Computed values

Calculations on Ag₂PbGeTe₄ in Ama2 with AM05 yield a m_e* of 0.34 m₀.

With GLLB-SC, we obtain for the lead gallium oxide PbGa₂O₄ in Cc ((001) plane strained biaxially by -1.5%) a m_e* of 0.95 m₀.

Calculations on a 2D sheet of arsenic selenide (at the lattice parameters of As₂S₃) with DFT (PBE) yield a m_e* of 0.93 m₀.

Calculations on In2SeS in P-3m1 with DFT-LDA yield a m_e* of 0.07 m₀.

Calculations on the strontium gallium nitride Sr₆GaN₅ in P6₃/mcm with DFT (PBE) yield a m_e* of 0.29 m₀.

With DFT (PBE), we obtain for the barium titanium tin oxide Ba₂TiSnO₆ in P4/mmm (pressure: 9 GPa) (remark: doubtful) a m_e* of 0.67 m₀.

With LAK, we obtain for Ga5P4As in I-4m2 (on the lattice of In5P4As) (remark: doubtful: the gap is so narrow that the bands may be inverted) a m_e* of 0.02 m₀.

With DFT (PBE), we obtain for ordered W₀.₅Mo₀.₅Te₂ in P3̄m1 a m_e* of 0.53 m₀.